Calculated properties

LiAgB2H8 in P3m1 was studied in DFT-PBEsol, where its volume per atom equals 9.6 Å³/atom.